Calculated properties

the reaction NH3* → NH2* + H* on Ir(111) precovered with 7.8 CO per nm², 1.03 nm² cell by harmonic transition-state theory on rev-vdW-DF2 (remark: this method missed its lab check on clean surfaces' barriers; the layer rearranges into a higher form than its reference, and a lower one may exist) → log10 of the forward rate coefficient in s⁻¹ at 200 °C 0.8, log10 of the forward rate coefficient in s⁻¹ at 300 °C 3.0, log10 of the forward rate coefficient in s⁻¹ at 400 °C 4.6, log10 of the reverse reaction rate per site in s⁻¹ at unit coverages and 300 °C 5.5, common logarithm of the reaction probability per surface collision from the gas phase at 300 °C, layer blocking not included -6.5